DFT results

At the r²SCAN+rVV10 level, Zn on the Ge site in hexagonal Mn2Ge (space group P63/mmc) (substitution level 1/12) shows a mean density of states in a window of roughly ±0.4 eV centred on EF of 0.591 states/eV per atom, a spin polarization P close to the Fermi level of -23.40 %, a M_tot per cell of 76.81 Bohr magnetons and a maximum atom-resolved spin moment of 3.429 Bohr magnetons.

At the HSE level, Ga substituting for B in Mo5B2P (space group Fmmm) (1 in 8) shows a mean density of states in a window of roughly ±0.4 eV centred on EF of 0.515 states/eV per atom.

According to r²SCAN+SOC, Ba2Nb5O9 (space group P4/mmm) has a mean density of states in a window of roughly ±0.4 eV centred on EF of 0.175 states/eV per atom.

According to GGA-PBEsol, Pd on the Ru site in tetragonal RuSn2 (space group I4/mcm) (substitution level 1/8) has a mean density of states in a window of roughly ±0.4 eV centred on EF of 0.580 states/eV per atom.

According to r²SCAN, N on the S site (4-fold site) in rhombohedral Pd3S8 (space group R-3) (substitution level 1/24) has a mean density of states in a window of roughly ±0.4 eV centred on EF of 0.405 states/eV per atom.

According to rVV10, monoclinic NbTe2 (space group Cm) has a mean density of states in a window of roughly ±0.4 eV centred on EF of 0.821 states/eV per atom.

At the LDA level, P on the C site (next to 3 Hf and 3 Zr) in rhombohedral Hf2Zr3C2N3 (space group R3m) (substitution level 1/8) shows a mean density of states in a window of roughly ±0.4 eV centred on EF of 0.255 states/eV per atom.

At the LDA level, the neutral Cu interstitial in trigonal TaWSSe3 (space group P-3m1) (supercell size: 36 atoms) shows a mean density of states in a window of roughly ±0.4 eV centred on EF of 0.398 states/eV per atom.

According to AM05, Ba substituting for Cs in Cs2KNiF6 (space group Fm-3m) (1 in 8) has a mean density of states in a window of roughly ±0.4 eV centred on EF of 0.543 states/eV per atom, a spin polarization P close to the Fermi level of 2.51 %, a M_tot per cell of 5.444 Bohr magnetons and a maximum atom-resolved spin moment of 1.064 Bohr magnetons.

According to r²SCAN, a neutral native Ni interstitial in orthorhombic Y5Ni2Bi (space group Fmmm) (supercell size: 32 atoms) has a mean density of states in a window of roughly ±0.4 eV centred on EF of 0.878 states/eV per atom.

At the GGA-PBEsol level, rhombohedral LiW15 (space group R-3m) (two solute atoms far from each other) shows a mean density of states in a window of roughly ±0.4 eV centred on EF of 0.475 states/eV per atom.

At the mBEEF level, SnGe13C2 (space group Cm) shows a mean density of states in a window of roughly ±0.4 eV centred on EF of 0.092 states/eV per atom.

According to r²SCAN+SOC, Pd3NiSi4 (space group Pm) has a mean density of states in a window of roughly ±0.4 eV centred on EF of 0.279 states/eV per atom.

According to r²SCAN, neutral antisite Rb on the K sublattice in elpasolite Rb2KNiF6 (supercell size: 40 atoms) has a mean density of states in a window of roughly ±0.4 eV centred on EF of 0.162 states/eV per atom, a spin polarization P close to the Fermi level of 99.63 %, a M_tot per cell of 4 Bohr magnetons and a maximum atom-resolved spin moment of 0.981 Bohr magnetons.

At the GGA-PBEsol level, LaVO3 (space group Pnma) (remark: not the ground state) shows a mean density of states in a window of roughly ±0.4 eV centred on EF of 0.497 states/eV per atom, a spin polarization P close to the Fermi level of 83.76 % and a maximum atom-resolved spin moment of 1.384 Bohr magnetons. In experiments on it, the ordered moment is 1.2 μB (for V).

According to HSE, Y7LuAsP3Te4 (space group Cm) (close pair) has a mean density of states in a window of roughly ±0.4 eV centred on EF of 0.305 states/eV per atom.